{"compound": "Sn₂VS₃Te₃", "space_group": "P3m1", "method": "HSE12", "largest atomic spin magnetic moment [Bohr magnetons]": 1.948}
{"compound": "WMo₈", "space_group": "I4/mmm", "method": "PBEsol", "cell volume per atom [Å³/atom]": 15}